Crystal  Symmetry  System  Functional  Remark  Result
Mg3CdTe4  P-43m  Co on Cd's site, an ordered alloy  HSE06 hybrid DFT  this method missed its lab check on levels  0–0 transition energy for hole capture starting from charge state -1 2.29 eV; lattice relaxation energy for hole capture by the -1 charge state 0.20 eV; average vibrational quantum for hole capture by a center of charge -1 30 meV; lower bound on the electron–phonon coupling strength (Huang–Rhys S) for hole capture at defect charge -1 6.6; classical barrier ΔE_b for non-radiative hole capture in the -1 charge state 5.53 eV; PL peak position for radiative hole capture by the -1 charge state 2.09 eV
zinc-blende AlAs  F-43m, #216  tellurium–hydrogen complex (Te_{As}–H_{i}), charge 0, atom: Al with 1 H at 1.67 Å, 3 As at 2.43 Å and 1 Te at 3.13 Å, 1.7 Å from the defect  r2SCAN meta-GGA  -  net Bader charge on Al in the ground state 2.04 e; Al Bader charge variation ΔQ with respect to the perfect lattice 0.05 e
aqueous GeH2(SiH3)-SiH3 + HF reaction (Ge–Si cleavage, SiGe cluster model)  -  no further explicit waters, etchant at 1 mol/L, direct path with no adduct  ωB97M-V/SMD//B3LYP-D4  this method missed its lab check  ΔG(separated reactants → reactant complex) at 25 °C 22.3 kJ/mol; free-energy barrier from the separated reactants for Ge–F bond formation and Ge–Si bond cleavage with hydrogen transfer at 25 °C 195.7 kJ/mol; Gibbs free energy of the product complex relative to the separated reactants at 25 °C -10.7 kJ/mol
wz-AlN:In,Gd with 16.7% In and 16.7% Gd as percentages of all cation sites  -  stress-free, one quasi-random Al32In8Gd8N48 cell, uniform polarization reversal through the layered hexagonal structure  r2SCAN+rVV10  this method missed its lab check; real films switch at far lower fields  intrinsic switching field from the maximum slope of the energy path, forward 29.7 MV/cm; intrinsic coercive field for backward switching, from the steepest slope of the energy path 30.4 MV/cm
amorphous Ga-Zn oxide (Ga:Zn = 1:5)  -  Zn atom (bonded to 3 O; 2.81 Å from the defect) at an O vacancy holding two H (charge 0; as two H on metals; the missing O was bonded to 1 Ga and 3 Zn; nearest metals Zn at 1.6 Å, Ga at 2.0 Å, Zn at 2.2 Å, Zn at 2.3 Å and Ga at 3.3 Å)  r2SCAN meta-GGA  not checked against measurements; a learned potential made the glass; with the core hole its sign may differ  initial-state ΔBE(Zn 1s) vs. the Zn mean in the defect-free film 0.64 eV; initial-state zinc 1s core-electron binding energy minus that of the same atom without the defect -0.01 eV
MoS2  -  primary S recoil, 2H polytype, bonded to 3 Mo, 150-atom cell at 0 K, at r2SCAN+rVV10's lattice, kicked along [-1 0.24 0.76 0.03], 38° from pointing at a bonded neighbour, on a line that passes 0.9 Å from the S atom 3.0 Å ahead, one trajectory after a recoil of 18.8 eV  PBEsol on r2SCAN geometries  not checked against measurements  excess potential energy ΔE_pot over the pristine lattice at the trajectory's highest-energy snapshot 13.79 eV
zinc-blende GaAs  -  gallium–gallium complex (Ga_{As}–Ga_{As}), charge -1, spin 1/2, about C1 symmetry, nucleus: Ga with 3 As at 2.45 Å and 1 Ga at 2.55 Å, 2.55 Å from the atom with the most spin  r2SCAN on HSE06 geometries  sensitive to the k-mesh  ∫(ρ↑ − ρ↓) dV over the atom's Voronoi cell 0.165 electrons
amorphous Al3O3N  -  one N2 molecule, at one cell's bottleneck, in a ring of 5 Al, 1 N and 4 O atoms, centred 0.92 Å from the nearest atom of the undisturbed glass, closest contact N to O 2.19 Å  r2SCAN+rVV10  not checked against measurements; a learned potential made the glass; bonds of the glass change; for the intact gas, which may also react with the glass; the gas is partly an ion, which semilocal DFT favours; one of the path's saddles is unconfirmed, so the barrier may be too low  permeation barrier (highest point on the lowest-barrier path through the glass, relative to the free gas) 4.16 eV; E_a for diffusion (highest transition state on the easiest route through the glass vs. the most stable site) 2.53 eV; zero-point energy (ZPE) correction to the energy barrier for permeation 0.07 eV